First-principles data

RPBE//r2SCAN+rVV10 run on amorphous AlOF, reaction Al* + 3 F* + TMEDA(g) → Al vacancy + AlF3(TMEDA)(g) (TMEDA = tetramethylethylenediamine) at a top Al atom (originally bonded to 4 F and 2 O), in a rebuilt form of the surface, 1.39 nm² cell (remark: not checked against measurements; one site of one small amorphous model) finished: overall reaction energy per atom removed = 1.72 eV
r2SCAN+rVV10 run on a-Si3N4 slab terminated by NH2 (4.3 nm⁻²) and NH (4.3 nm⁻²), RuO4 adsorbed on a full inhibitor layer of acetylacetone (enol) (bound by Hacac + NH2* → C5H7O2* + NH3; 3.4 per nm²), cell footprint 1.16 nm² (remark: not checked against measurements; one patch of a glass that a learned potential made; the slab has a lower form) finished: molecular adsorption energy (negative if bound) = -0.49 eV
PBE0-D3(BJ)/SMD//B3LYP-D4 with 12 explicit outer waters run on aqueous-phase ligand substitution step [Hf(OH)2(H2O)6]²⁺ + NH3 ⇄ [Hf(NH3)(OH)2(H2O)5]²⁺ + H2O (remark: not checked against measurements, and ωB97M-V/SMD's mean absolute error on binding constants is 1.8 log units) finished: decimal logarithm of the equilibrium constant K at 25 °C = 4.0
HISS run on zinc-blende SiGe (space group F-43m), Ni on Si's site, an ordered alloy, net spin 1 μB at charge -1 and 2 μB at charge -2 (remark: the spin is unsure; the carrier changes its orbital on the way; such barriers missed their lab check, and real ones can be far lower) finished: ΔEb for electron capture, q = -1 (classical, from potential energy curves along the configuration coordinate) = 0.64 eV, electron capture barrier from Marcus theory (initial charge state -1) = 0.53 eV, Marcus-theory energy barrier to hole capture, initial charge -2 = 0.81 eV
r²SCAN run on O interstitial in amorphous In-Ga-O (In:Ga = 2:1), at a site where it rests at charge 0 as a peroxide ion, with O bonded to In at 2.18 Å, In at 2.23 Å, In at 2.26 Å, and O bonded to In at 2.17 Å, In at 2.43 Å, In at 2.56 Å (remark: a learned potential made the glass; not checked against measurements, and a related check on crystals missed; the RPA puts such levels lower in energy; one site in one model) finished: trap depth Ec − Et (2−/0) = 0.63 eV
PBE0-D3(BJ) run on gaseous Ga(tfac)3, tfac: trifluoroacetylacetonato finished: μ = 3.66 D, energy of the highest-lying occupied molecular orbital = -7.47 eV, computed ΔE_HOMO-LUMO = 5.17 eV, zero-point vibrational energy = 713.2 kJ mol⁻¹, S⦵(298 K) = 840 J/(mol K), harmonic IR peak position of the most intense band = 1681 1/cm
r²SCAN run on nickel monoaluminide (space group Pm-3m), C_{i} center, p(CH4) = p(H2) = 1 bar, assuming no compound formation (remark: not checked against measurements) finished: log₁₀ solubility of C (C/host atomic ratio) at 100 °C = -49.5, log₁₀ solubility of C (C/host atomic ratio) at 400 °C = -24.9, log₁₀ solubility of C (C/host atomic ratio) at 800 °C = -13.3
LAK on r2SCAN geometries run on amorphous oxide with a metal composition of In:Ga:Zn = 2:2:1, Zn atom (bonded to 4 O at 1.96 to 2.06 Å), pristine, quenched model 2 (remark: such values missed their lab check; a learned potential made the glass) finished: ⁶⁷Zn quadrupolar coupling constant C_Q = 13.4 MHz
r2SCAN+rVV10 on rescaled r2SCAN geometries run on TiN (space group Fm-3m), H trapped at a vacancy of N, H next to 6 Ti, including the vacancy's formation, H taken from H2 gas, removed N referred to the pure element (remark: not checked against measurements) finished: heat of solution without zero-point correction = 2.80 eV, E_sol incl. r2SCAN ZPE = 2.82 eV
r2SCAN+rVV10 run on hydrogen-passivated (2×1) reconstruction of the germanium (001) surface, outside the reaction site, reaction PH3(g) → PH2* + H* (dissociative adsorption) at the two atoms of one dimer (bare Ge and bare Ge), cell cross-section 2.56 nm² parallel to the surface (remark: not checked against measurements) finished: energy of adsorption before reaction, with negative values for bound states = -0.96 eV, E(product) − E(separated reactants) = -1.73 eV
ωB97M-V//PBE0-D3(BJ) run on gas-phase reaction TaF3Cl2 → TaF3Cl + Cl finished: bond dissociation energy at 298 K (as an enthalpy) = 398.7 kJ mol⁻¹, reaction Gibbs free energy at 298 K and 1 bar = 355 kJ mol⁻¹, reaction Gibbs free energy at 500 K and 1 bar = 324 kJ mol⁻¹, reaction Gibbs free energy at 700 K and 1 bar = 293 kJ mol⁻¹
HISS run on O-vacancy defect near the interface of an amorphous HfO2 film on amorphous InGa3Zn2O8, 2.0 Å deep in the a-HfO2 layer measured from interface 2, bonded to 3 Hf (remark: one site in one model; one charge is only metastable; not converged with the cell's size; a lower structure may be missing; the same calculation in HSE06 missed its lab check) finished: (+2/+1) charge transition level above the VBM of amorphous InGa3Zn2O8 = 4.53 eV
transition-state theory on ωB97M-V//r2SCAN+rVV10 run on five-coordinate site of α-AlF3(01-12), ligand transfer F* + HCOOH → HCOO* + HF, which hands HCOO to a top Al atom (originally bonded to 5 F), simulation cell with a 1.92 nm² cross-section parallel to the surface (remark: r2SCAN+rVV10 missed its lab check on barriers; a lower path may exist) finished: log10 k (k in s⁻¹) at 150 °C, starting from the adsorbed state = -7.5, log10 k (k in s⁻¹) at 250 °C, starting from the adsorbed state = -3.7, log10 k (k in s⁻¹) at 350 °C, starting from the adsorbed state = -1.1
scalar-relativistic MP2 run on isolated neutral B–Ag atom pair, collision treated classically, repulsive wall only, lowest state found, as a function of relative translational energy (remark: not checked against measurements) finished: σm at 100 eV = 2.35 Å², σm at 300 eV = 1.39 Å², σm at 1000 eV = 0.644 Å², σm at 3000 eV = 0.277 Å²
HSE06 (partly with r2SCAN force constants) + T-matrix and Boltzmann transport run on ZnInGaO4 (space group R3m), Sc on Ga's site, ordered model, neutral, 1e20 defects/cm³ (remark: the same calculation in r2SCAN missed its lab check; the real, disordered material conducts heat much less well) finished: 300 K lattice thermal conductivity k⊥c = 27.6 W/m-K, lattice thermal conductivity along the c axis at 300 K = 19.4 W/m-K
r2SCAN+rVV10 run on PH3 on the fully Si–H terminated Si(110) surface, 0.80 intact molecules per nm² finished: net QTAIM charge of the adsorbate = 0.00 e, adsorption-induced change in vacuum level, ΔE_vac = -0.13 eV
ωB97X-D3(BJ) run on gaseous AsOBr2, name: dibromooxoarsenic finished: mode 1 harmonic frequency (6 modes sorted low to high) = 98 1/cm, mode 2 harmonic frequency (6 modes sorted low to high) = 180 1/cm, mode 3 harmonic frequency (6 modes sorted low to high) = 192 1/cm, mode 4 harmonic frequency (6 modes sorted low to high) = 291 1/cm, mode 5 harmonic frequency (6 modes sorted low to high) = 323 1/cm, mode 6 harmonic frequency (6 modes sorted low to high) = 922 1/cm
r²SCAN run on Cl at the Σ13 (510)[001] symmetric tilt grain boundary in fcc Cu, one solute atom per 0.98 nm² (remark: only its sign was checked against measurements) finished: Rice-Wang change in cleavage work per impurity atom (negative when embrittling), impurity left in place on cleavage = -2.73 eV, change in work of separation per unit area (solute left in its as-cleaved position) = -0.45 J m⁻²
rev-vdW-DF2 on r2SCAN+rVV10 geometries run on single Re atom on freestanding pristine monolayer 1H-WS2 (remark: the same calculation in r2SCAN+rVV10 missed its lab check; a second code binds it more weakly; a lower state that displaces an atom of the sheet isn't counted) finished: Eb at the lowest-energy site, relative to the free atom (positive = bound) = 1.65 eV
ωB97M(2)//PBE0-D3(BJ) run on the gas-phase reaction ZnMe(tBu) → ZnMe + tBu (remark: the same calculation in ωB97M-V missed its lab check) finished: bond dissociation energy at 298 K (as an enthalpy) = 259.9 kJ mol⁻¹
rev-vdW-DF2 run on reaction Si(CH3)(OC(CF3)(CHC(CF3)(O)))* → hfac* + SiCH3* on Ru(0001), hfac: hexafluoroacetylacetonate (remark: this method missed its lab check) finished: reaction barrier measured from the adsorbed reactant = 0.28 eV
r²SCAN run on zinc blende Al0.67Sc0.33N co-doped with 4.17% Ca and 4.17% Si on the cation sites, zero stress, one Al28Sc16Si2Ca2N48 special quasirandom structure (SQS) (remark: not checked against measurements) finished: unit-cell edge length a = 4.562 angstrom
transition-state theory on r2SCAN+rVV10 (no better than guessing on published processes) run on bare TiN(100) versus methylated amorphous SiO2 (a model of SiOCH), with 2.8 Si-CH3 and 1.4 OH per nm², initial uptake of bis(ethylcyclopentadienyl)ruthenium after the inhibitor butylphosphonic acid (100 Pa; a full layer wherever it stays), precursor at 10 Pa (remark: this method missed its lab check on sticking probabilities; first steps on ideal surfaces, not a film's selectivity; one patch of a glass that a learned potential made; the slab may have a lower form; this approach missed its lab check on selectivity; uptake on TiN(100) may be too low) finished: log₁₀ of the uptake selectivity ratio, TiN(100) over SiOCH, at 150 °C = -90.2, log₁₀ of the uptake selectivity ratio, TiN(100) over SiOCH, at 250 °C = -72.9, log₁₀ of the uptake selectivity ratio, TiN(100) over SiOCH, at 350 °C = -61.2
r²SCAN run on m-hafnia, B_{Hf} center, most stable configuration of each charge state (remark: not checked against measurements) finished: trap level Et − Ev (−/0) = 0.20 eV, linear pressure coefficient of ε(0/-1) − E_VBM = 6 meV/GPa, d[EC − ε(0/-1)]/dP = -1 meV/GPa
RPBE//rev-vdW-DF2 run on decomposition step of surface-bound cyclic CH2CH2CH2CH2CH2CH2 to cyclic CH2CH2CH2CH2CH2CH plus adsorbed H on Co(0001) (remark: not checked against measurements) finished: reaction energy relative to isolated adsorbed species, without coadsorbate interactions = 0.76 eV
binary-encounter-Bethe (BEB) theory on Hartree-Fock orbitals with an ωB97M-V threshold run on gaseous InH2(tBu), name: (tert-butyl)dihydridoindium (remark: not checked against measurements) finished: peak electron-impact TICS = 15.7 Å², E(σ_max) for electron-impact ionization = 74 eV
r²SCAN run on half-Heusler BiNiMg (space group F-43m) (remark: not checked against measurements) finished: total Fermi surface area, summed over both spins = 27.3 Å⁻², average carrier speed at the Fermi level = 7.40 ×10⁵ m/s, DOS at EF = 0.473 states/(eV atom)
HSE06 run on La-decorated O vacancy (2 adjacent Hf replaced with 2 La) in the vicinity of the a-HfO2-on-a-In2O3 interface, 2.0 Å from interface 1 on the amorphous HfO2 side (remark: one site in one model) finished: spin-only total magnetic moment of the supercell, charge state 0 = 0.00 Bohr magnetons
rev-vdW-DF2 run on CHCC adsorbed on the Si-terminated CoSi2(111) surface pre-covered by 8.1 O nm⁻², 1.12 nm² of surface per periodic cell (remark: this method missed its lab check on clean surfaces; the surface itself rearranges; the layer rearranges into a lower form than its reference; an adsorbed state may be short-lived; the layer has a lower arrangement that the search missed; the search may have missed a lower arrangement of the layer; may include a further rebuilding of the surface) finished: reaction energy of formation from gaseous CH4 and gaseous H2 = 3.78 eV, change in adsorption energy relative to the clean surface (positive = weaker binding) = -1.28 eV
PBEsol on r2SCAN geometries run on dimolybdenum carbide (space group Pbcn), tungsten diffusion by exchange with a vacancy, on the Mo site, paired with a V_Mo, axes a < c < b, rich limits from the pure elements or spontaneous vacancy formation, competing phases ignored (remark: the same calculation in r2SCAN missed its lab check; diffusion in real samples may be far faster) finished: Q with thermal equilibrium vacancies (Mo-rich limit) = 5.70 eV, Q with thermal equilibrium vacancies (C-rich limit) = 5.40 eV
r²SCAN run on In-Zn-O in the amorphous phase (In:Zn at. ratio 1:3), O atom (bonded to 1 In and 3 Zn; 2.59 Å from the defect) at an O vacancy holding one H (charge -1; as H on metal; the missing O was bonded to 3 In and 1 Zn; nearest metals In at 1.7 Å, Zn at 2.0 Å, Zn at 2.2 Å, Zn at 2.7 Å and Zn at 3.0 Å) (remark: such values missed their lab check; a learned potential made the glass; it may ionize in a larger cell; metals trap two of the electrons, and in HSE06 such forms are almost never as stable as charge +1) finished: ¹⁷O NMR quadrupolar coupling parameter C_Q = 3.57 MHz, quadrupole asymmetry parameter η = 0.34
ωB97X-D3(BJ) run on gaseous CrO2⁺, doublet, cation of: chromium dioxide finished: vibrational zero-point energy = 0.151 eV